Calculated properties

Compound  Symmetry  Functional  Volume [Å³ per atom]
In3Se2S  Cm, no. 8  PBE+D3(BJ)  28.3